Task: estimate the HSE06 result for TaNb$_3$As$_4$P$_4$ (space group P1, No. 1).
Answer: energy of mixing from NbAsP and TaAsP in the C2/m structure -0.486 meV/atom